| compound | symmetry | system | method | remark | result | measured |
|---|---|---|---|---|---|---|
| HfZrTi2Si8 | Pm, no. 6 | (100) in-plane biaxial strain of +1.6% | PBEsol | - | electronic density of states near the Fermi level (within about 0.4 eV) 0.289 states/eV per atom; ΔE vs. the undeformed cell 5.990 meV per atom; average in-plane stress (tensile positive) 4.076 GPa | - |
| Sc2C3N6 | R-3c | - | HSE06 | - | mean atomic volume 13.6 A^3/atom | - |
| ZrPtNi3Pd | Cc, no. 9 | - | EAM (force field) | - | transverse wave speed c_T in a polycrystalline solid 2.218 km s⁻¹; Debye temperature (elastic) 310.2 K | - |
| CsLaTi2O6 | P4/mmm, no. 123 | - | SevenNet-0 (machine-learned potential) | - | heat of formation -2.96 eV atom⁻¹ | - |
| HgZnSSe | R3m, no. 160 | (0001) in-plane biaxial strain of +3% | r²SCAN | - | lowest optical-branch frequency at the BZ center (negative for an imaginary mode) 32.87 cm⁻¹ | - |
| V2SnO6 | P-31m, no. 162 | opposite spins on successive (0001) layers | PBEsol | - | mean atomic volume 10.4 A^3/atom | - |
| ordered PtS1.5Te0.5 | P-1, no. 2 | external pressure of 1 GPa | SevenNet-l3i5 (machine-learned potential) | doubtful: it relaxed to a cell whose proportions differ from the given one's by over 8% | mean atomic volume 21.7 A^3/atom | - |
| PdTe2Br6 | P-1 | at 2 GPa | HSE06+D3(BJ) | - | electron effective mass 0.49 mₑ | - |
| Fe2B3 | Cmcm, no. 63 | - | SCAN+rVV10 | - | electronic density of states near the Fermi level (within about 0.2 eV) 0.417 states/eV per atom; spin polarization near the Fermi level -8.78 %; maximum local spin moment 2.237 μB | - |
| CdAl2O4 | R3m | - | DD-r2SCANH | - | calculated E_g 5.19 eV | - |
| L12 Fe3Ga | - | - | LDA | - | magnetization M 1.61 μ_B/atom | - |
| Pd8Sn2Bi | C2/m, no. 12 | uniaxial strain ∥ [100]: +1.6% | r²SCAN | - | first-shell Sn bond distance (max.) 2.765 Å; average strain perpendicular to the loading direction -0.580 % | - |
| Ga4Se3S | P63mc | at 6 GPa | SOGGA11-X | - | calculated smallest direct gap 3.845 eV | - |
| Cd3Be2Se3Te2 | R3m, no. 160 | external pressure of 4 GPa | MS-PBEl | - | electronic density of states near the Fermi level (within about 0.2 eV) 0.239 states/eV per atom | - |
| Ag7In | Fmmm | on the lattice of Ag7Al | rev-vdW-DF2 | - | calculated E_g 0.00 eV | - |
| CuCPS | R3m, no. 160 | - | r²SCAN | - | mean atomic volume 19.6 A^3/atom | - |
| Sn2Mo2S3Se5 | P3m1 | - | rev-vdW-DF2 | - | mean atomic volume 22.0 A^3/atom | - |
| BaPbHf2O6 | Pmm2, no. 25 | +2.25% [001]/[010] shear strain | PBEsol | - | nearest-neighbor distance averaged over all atoms 2.174 Å; minimum first-shell distance around O 2.016 Å; first-shell O bond distance (max.) 2.133 Å | - |
| SiCl3 | R-3, no. 148 | +2.25% [1-100]/[11-20] shear strain | HSE06+D3 | doubtful: the k-points may have missed a band edge, or a crossing of bands | calculated smallest direct gap 6.590 eV | - |
| zinc-blende BeSe | F-43m, no. 216 | - | HSE06 | - | a 5.143 Å; volumetric mass density 4.295 g/cm³; nearest-neighbor distance averaged over all atoms 2.227 Å; minimum first-shell distance around Be 2.227 Å; first-shell Be bond distance (max.) 2.227 Å | a = 5.14 Å (cF8), density = 4.315 g/cm³ (sphalerite) |
| Sc2InTe | R3m, no. 160 | - | RPA@r2SCAN | - | heat of formation -0.67 eV atom⁻¹ | - |
| V5MnOs4 | P4/mmm, no. 123 | - | WC | doubtful: it includes the strain energy of another functional's geometry | heat of formation -0.27 eV atom⁻¹ | - |
| InGaZnO4 | R3m | +1.5% biaxial strain in the (10-10) plane, other dimensions held | HSE06 | - | calculated smallest direct gap 2.826 eV; ΔE vs. the undeformed cell 6.133 meV per atom; average in-plane stress (tensile positive) 5.619 GPa | unstrained InGaZnO4 (R-3m): band gap = 3.5 eV (single crystal) |
| Hf3Si3N8 | R3, no. 146 | (0001) in-plane biaxial strain of +3% | PET-OMAD-S (machine-learned potential) | - | ΔE vs. the undeformed cell 15.56 meV per atom; average in-plane stress (tensile positive) 6.952 GPa | - |
| In2GaBP4 | I-42m, no. 121 | - | HSE06 | - | calculated smallest direct gap 1.573 eV | - |
| W5CoRu5Pt | Imm2, no. 44 | - | PBEsol | - | mean atomic volume 14.2 A^3/atom | - |
| Hf5TaSiC3 | P3m1, no. 156 | - | PET-OMat-S (machine-learned potential) | without LO-TO splitting | ω_max(Γ) 603 cm⁻¹ | - |
| IF5 | Cmc21, no. 36 | - | HSE06+D3 | doubtful: two programs disagree under rev-vdW-DF2 | a 6.654 Å; unit-cell edge length b 7.170 Å | - |
| VRh2 | I4/mmm | - | HSE06 | - | c13 192.5 GPa; c33 408.9 GPa; c44 124.7 GPa; polycrystalline Poisson's ratio ν (Hill average) 0.337; isotropic aggregate V_P 6.056 km s⁻¹; transverse wave speed c_T in a polycrystalline solid 3.000 km s⁻¹ | - |
| NbV2P | Cmcm, no. 63 | - | LDA | - | electronic density of states near the Fermi level (within about 0.2 eV) 0.617 states/eV per atom | - |
| C7H8N4Te | P21, no. 4 | - | rVV10 | doubtful | direction-averaged hole mass m_h (harmonic mean) 4.523 mₑ | - |
| W2S3Se | R3m | R3m order with 15% unlike pairs | r2SCAN+D3(BJ) | - | calculated E_g 1.01 eV | - |